First-principles data

Zr2PdAg3In2 [P-4m2, no. 115]
functional: r2SCAN
volume: 19 Å³ per atom